First-principles data

Na2K2IO6 in C2/m was studied in DFT-r2SCAN, where its mean Bader atomic volume of potassium equals 19.6 Å^3, its mean Bader atomic volume of sodium equals 8.4 Å^3, its mean Bader atomic volume of iodine equals 8.4 Å^3 and its mean Bader atomic volume of oxygen equals 17.2 Å^3.
Within r2SCAN+U, NiLi2O3 in C2/m is found to have a B/G ratio of 1.45, a P-wave velocity VP of 7.77 km s⁻¹, a shear-wave speed cs of 4.66 km s⁻¹, an average sound speed v_avg of 5.15 km s⁻¹, a Debye temp. of 771 K and a minimum lattice contribution to the thermal conductivity of 2.4 W/(m·K).